Simulation summary

KTb2AgSe4 (Cmcm) by r²SCAN+rVV10 → bulk modulus K 48 GPa